2D heterostructure In2Se3-tet/PtSeS by r²SCAN+rVV10 with HSE06 band edges (remark: this method failed a lab check: barrier for holes) → hole barrier from the lower sheet into the upper -1.16 eV
Zr3GeO8(001) (I-42m) with a Mo3Ga(100) (Pm-3n) overlayer by r²SCAN+rVV10 → shortest distance across 2.03 Å, interface dipole -0.423 eV
P21 HfZrO4(10-2) [ferroelectric hafnia (210)] on Pbca HfO2(011), fit 3 by r²SCAN+rVV10 → work of separation 3.69 J/m², shortest distance across 2.07 Å, interface dipole 0.00638 eV
InAs1−xPx (x = 0.125)/In0.8125Al0.0625Ga0.125As0.5625P0.4375 heterojunction on a (001) InAs0.25P0.75 substrate by HSE06 + SOC → electron barrier from the first layer into the second 0.241 eV, hole barrier from the first layer into the second 0.239 eV, calculated first layer's gap 0.439 eV, calculated second layer's gap 0.919 eV
gold(100) (Fm-3m) with a copper monotelluride (001) (Pmmn) overlayer, fit 3 by r²SCAN+rVV10 → work of separation 0.831 J/m², shortest distance across 2.82 Å, contact potential -0.492 eV
amorphous alumina/calcium interface by r²SCAN with HSE06 band edges (remark: a learned potential made the glass; doubtful) → hole barrier 5.11 eV
TiMo7 in P4/mmm by r²SCAN → energy of formation -0.1 eV per atom
Ba3SnO(110) (Pm-3m) on dicopper tin trisulfide (010) (Cc) by r²SCAN+rVV10 with HSE06 band edges (remark: this method failed a lab check: a barrier's change between two metals on one substrate) → electron barrier -0.0765 eV, hole barrier 0.679 eV
ditantalum silicide (101) (I4/mcm) on Li2PdO2(011) (Immm) by r²SCAN+rVV10 with HSE06 band edges (remark: this method failed a lab check: a barrier's change between two metals on one substrate) → electron barrier 1.72 eV, hole barrier 1.52 eV
titanium aluminide (001) (P4/mmm) on Ba2ZrO4(001) (I4/mmm) by r²SCAN+rVV10 with HSE06 band edges (remark: this method failed a lab check: a barrier's change between two metals on one substrate) → electron barrier 0.162 eV, hole barrier 4.45 eV
amorphous zirconia/AuBi interface by r²SCAN with HSE06 band edges (remark: a learned potential made the glass; doubtful) → hole barrier 3.55 eV
Pnnm PtGe2(010) on Pnma GeSe(100) by r²SCAN+rVV10 with HSE06 band edges (remark: this method failed a lab check: a barrier's change between two metals on one substrate) → electron barrier 0.653 eV, hole barrier 0.679 eV
germanium telluride (111) (Fm-3m) with a strontium metasilicate (10-1) (C2/c) overlayer by r²SCAN+rVV10 → work of separation 0.464 J/m², shortest distance across 1.97 Å, interface dipole -0.704 eV
potassium antimonide (0001) (P63/mmc) with a cadmium sulfide (110) (F-43m) overlayer by r²SCAN+rVV10 → work of separation 0.613 J/m², shortest distance across 2.78 Å, interface dipole 2.03 eV
hafnium(0001)–hafnium oxide (210) (polar orthorhombic hafnia type) interface by r²SCAN+rVV10 with HSE06 band edges → electron barrier 1.62 eV [lab value: Hf on HfO2: Schottky barrier for electrons 2.15 eV (passive film grown on the metal, in electrolyte, internal photoemission)]
Mn3Co4Ga in I4/mmm by r²SCAN → energy of formation -0.2 eV per atom
amorphous Hf0.7Al0.3O1.85/gallium nitride gate stack by r²SCAN with hybrid band edges (remark: a learned potential made the glass; this method failed a lab check: barrier for electrons) → electron barrier 2.26 eV
I4/mcm CuAl2(211) on I4/mmm Bi2O2Se(112) by r²SCAN+rVV10 (remark: this method failed a lab check: work of separation) → work of separation 1.63 J/m²
amorphous alumina/AlW interface by r²SCAN (remark: a learned potential made the glass; this method failed a lab check: effective work function on HfO₂) → effective work function 3.73 eV
CaIn2P2(0001) (P63/mmc)/magnesium iodide (0001) (P-3m1) heterointerface by r²SCAN+rVV10 with HSE06 band edges → valence offset (film less substrate) 2.58 eV, conduction offset (film less substrate) -0.414 eV
Sn3Te4 in R-3m by r²SCAN+rVV10 → energy of formation -0.3 eV per atom
MgPdF6(01-12) (R-3) with a molybdenum(110) (Im-3m) overlayer by r²SCAN+rVV10 → shortest distance across 2.05 Å, interface dipole -3.23 eV
silver(100) (Fm-3m) on barium metasilicate (001) (P212121) by r²SCAN+rVV10 with HSE06 band edges (remark: this method failed a lab check: a barrier's change between two metals on one substrate) → electron barrier 2.64 eV, hole barrier 3.82 eV
PtIn2(111) (Fm-3m) with a PtSn(10-11) (P63/mmc) overlayer by r²SCAN+rVV10 → work of separation 2.13 J/m², shortest distance across 2.65 Å, contact potential 0.595 eV
Fm-3m VN(100) on I4/mmm Ba2SnO4(001) by r²SCAN+rVV10 (remark: this method failed a lab check: work of separation) → work of separation 0.834 J/m²
Fm-3m ZrC(100) on Fm-3m LiI(100) by r²SCAN+rVV10 (remark: this method failed a lab check: work of separation) → work of separation 0.408 J/m²
CuPd(110)–Si-terminated X1 oxyorthosilicate-type lanthanum oxyorthosilicate (010) interface by r²SCAN+rVV10 with HSE06 band edges → electron barrier 2.58 eV
beryllium sulfide (110) (F-43m) with a ditantalum boride (001) (I4/mcm) overlayer by r²SCAN+rVV10 → shortest distance across 2.46 Å, interface dipole 0.684 eV
barium titanate (110) (P4mm) with a Ga2AsP(100) (P-4m2) [zincblende (110)] overlayer by r²SCAN+rVV10 → work of separation 1.29 J/m², shortest distance across 1.95 Å, interface dipole 1.86 eV
ZrCuGeSi in P4/nmm, (112) surface by r²SCAN → work function 4.5 eV
copper gallium diselenide (110) (I-42d) with a potassium tantalate (110) (Pm-3m) overlayer by r²SCAN+rVV10 → work of separation 0.890 J/m², shortest distance across 1.90 Å, interface dipole -1.36 eV
MgMoN2(10-10) (P63/mmc) with a lanthanum hexaboride (111) (Pm-3m) overlayer, fit 2 by r²SCAN+rVV10 → shortest distance across 2.11 Å, interface dipole 0.220 eV